Crystal & Space group & Case & Method & Remark & m*$_h$,cond (HSE06 bands) [m_0] \\
\hline
orthorhombic ordered Ge$_{0.125}$Si$_{0.875}$C & #25 & carriers: holes & a thermal average over PBEsol's bands (fitted to HSE06's, with spin-orbit coupling) & not converged & 0.691 \\
orthorhombic S$_2$TeY$_2$ & #71 & carriers: holes & a thermal average over PBEsol's bands (fitted to HSE06's, with spin-orbit coupling) & not converged & 0.535 \\
trigonal OTl$_2$ & #164 & carriers: holes & a thermal average over PBEsol's bands (fitted to HSE06's, with spin-orbit coupling) & - & 0.256 \\
hexagonal ordered W$_{0.5}$Mo$_{0.5}$S$_2$ & #187 & carriers: holes & a thermal average over PBEsol's bands (fitted to HSE06's) & - & 0.620 \\
hexagonal ordered W$_{0.5}$Mo$_{0.5}$Te$_2$ & #187 & carriers: holes & a thermal average over PBEsol's bands (fitted to HSE06's, with spin-orbit coupling) & - & 0.507 \\
TlLaS2 & R-3m & carriers: holes & a thermal average over PBEsol's bands (fitted to HSE06's) & - & 0.400 \\
WMoSe2S2 & P-6m2 & carriers: holes & a thermal average over PBEsol's bands (fitted to HSE06's, with spin-orbit coupling) & - & 0.621 \\